1. MgZn2O3 [P-3m1]: PBEsol energy relative to the Imm2 structure 27.32 meV/atom